amorphous-phase InGaZnO4, Zn atom (neighbours O at 1.87, 1.99, 2.00 and 2.02 Å; H at 1.84 Å; nearest metal Zn at 2.82 Å; 1.84 Å from the defect) at an O vacancy holding two H (charge +1; as two H on metals; the missing O was bonded to 2 In, 1 Ga and 1 Zn; nearest metals Ga at 2.1 Å, In at 2.2 Å, Zn at 2.3 Å, In at 2.5 Å and Zn at 3.2 Å) by HSE06 on r2SCAN geometries (remark: a learned potential made the glass; the structure isn't a minimum in HSE06; this form is never the stable one in HSE06) => site-projected s spin magnetisation (PAW sphere) -0.013 electrons, p spin population ρ_p inside the atom's PAW sphere -0.004 electrons, d spin density integrated over the atom's PAW sphere 0.070 electrons